First-principles data

DFT-r2SCAN predicts that TlAgSe (Pnma, No. 62) has an ε_inf of 13.58. DFT-r2SCAN predicts that monoclinic Rb2KLuF6 has an ε_inf of 2.03. DFT-r2SCAN predicts that Ba2MgF6 (I4/mmm, No. 139) has an ε_inf of 2.42. DFT-r2SCAN predicts that BaH2S2 (Cmc21, No. 36) has an ε_inf of 3.57. DFT-r2SCAN gives Ag2TaVO6 (Pmc21, No. 26) an ε_inf of 6.11, a lowest optical phonon frequency of 37 cm⁻¹, a frequency of the highest optical mode at the Γ point (LO–TO splitting included) of 910 cm⁻¹, a refractive index for light polarised along the slowest principal axis of 2.62 and a largest principal value of Z*(Ta) of 9.24 e. DFT-r2SCAN gives ZnMoO4 (P2/c) an ε_inf of 5.50. DFT-r2SCAN gives TlPaO4 (I41/a, No. 88) an ε_inf of 6.14, a lowest optical phonon frequency of 37 cm⁻¹ and a frequency of the highest optical mode at the Γ point (LO–TO splitting included) of 627 cm⁻¹. DFT-r2SCAN gives K2SnAs2S6 (P-3) an ε_inf of 5.59, a lowest optical phonon frequency of 64 cm⁻¹, a frequency of the highest optical mode at the Γ point (LO–TO splitting included) of 404 cm⁻¹ and an in-phase vibration frequency of K and its periodic replicas of 106 cm⁻¹. DFT-r2SCAN gives ordered Mg0.75Zn0.25Te (I-42m, No. 121) an ε_inf of 5.55, a frequency of the lowest Γ-point optical mode of 58 cm⁻¹, a frequency of the highest optical mode at the Γ point (LO–TO splitting included) of 292 cm⁻¹ and a polar coupling factor 1/ε(∞) − 1/ε(0) of 0.0557. DFT-r2SCAN predicts that KSr3TaO6 (R-3c, No. 167) has an ε_inf of 3.64, a frequency of the lowest Γ-point optical mode of 71 cm⁻¹ and a frequency of the highest optical mode at the Γ point (LO–TO splitting included) of 693 cm⁻¹. DFT-r2SCAN gives antifluorite Mg2Ge (Fm-3m) an ε_inf of 12.93. As measured, it has an electronic permittivity of 13.9. DFT-r2SCAN predicts that PtGa2Te4 (I4/m, No. 87) has an ε_inf of 11.84. DFT-r2SCAN predicts that Ba3InSe4Cl (I4/mcm, No. 140) has an ε_inf of 5.21. DFT-HSE06 gives cesium iodate (CsIO3) (R3m, No. 160) an ε_inf of 2.91, a frequency of the lowest Γ-point optical mode of 67 cm⁻¹ and a frequency of the highest optical mode at the Γ point (LO–TO splitting included) of 837 cm⁻¹. DFT-r2SCAN gives Li3Ge2Cl7 (P-1, No. 2) an ε_inf of 3.67. DFT-r2SCAN gives CsNb2O5F (Cc, No. 9) an ε_inf of 4.17, a frequency of the lowest Γ-point optical mode of 11 cm⁻¹, a frequency of the highest optical mode at the Γ point (LO–TO splitting included) of 916 cm⁻¹ and an average polar-mode frequency ⟨ω⟩ of 14 cm⁻¹. DFT-r2SCAN predicts that SrCa3Sb2O (Imm2, No. 44) has an ε_inf of 7.58, a frequency of the lowest Γ-point optical mode of 72 cm⁻¹, a frequency of the highest optical mode at the Γ point (LO–TO splitting included) of 413 cm⁻¹ and an average polar-mode frequency ⟨ω⟩ of 124 cm⁻¹. DFT-r2SCAN gives Ca2CdAs2 (Cmc21, No. 36) an ε_inf of 9.24. DFT-r2SCAN predicts that pyrochlore Sc2Si2O7 (Fd-3m) has an ε_inf of 4.11, a frequency of the lowest Γ-point optical mode of -27 cm⁻¹ and a frequency of the highest optical mode at the Γ point (LO–TO splitting included) of 881 cm⁻¹. DFT-r2SCAN predicts that Sr4MgRe2O12 (R-3m, No. 166) has an ε_inf of 4.52, a frequency of the lowest Γ-point optical mode of -95 cm⁻¹ and a frequency of the highest optical mode at the Γ point (LO–TO splitting included) of 869 cm⁻¹. DFT-r2SCAN predicts that ThCr2Si2-type BaCu2S2 has an ε_inf of 8.36, a lowest optical phonon frequency of 73 cm⁻¹, a frequency of the highest optical mode at the Γ point (LO–TO splitting included) of 296 cm⁻¹ and an in-phase vibration frequency of Cu and its periodic replicas of 101 cm⁻¹. DFT-r2SCAN predicts that LiH2SeI (Pmma, No. 51) has an ε_inf of 3.71. DFT-r2SCAN gives samarium orthoantimonate (SmSbO4) (P21/c, No. 14) an ε_inf of 4.11, a frequency of the lowest Γ-point optical mode of 66 cm⁻¹, a frequency of the highest optical mode at the Γ point (LO–TO splitting included) of 784 cm⁻¹ and an average polar-mode frequency ⟨ω⟩ of 174 cm⁻¹. DFT-r2SCAN gives Ho3ScO6 (R-3, No. 148) an ε_inf of 3.87, a lowest optical phonon frequency of 86 cm⁻¹, a frequency of the highest optical mode at the Γ point (LO–TO splitting included) of 648 cm⁻¹, a refractive index for light polarised along the slowest principal axis of 1.97 and a largest principal value of Z*(Sc) of 4.49 e.